DFT results

[HSE06] Mo3Cr4 (I4/mmm), (110) face, 4.2 Å film: DOS within ~0.2 eV of E_F = 0.801 states/eV per atom